## trigonal PtSSe (space group P-3m1), vanadium at the Pt position, sublattice concentration 1/8
PBE+D3(BJ) results
lattice parameter a: 3.650 Å
length of lattice vector c: 9.681 Å
mean dopant-site bond length (CN = 6): 2.461 Å
lattice volume change on a per-atom basis: 0.460 %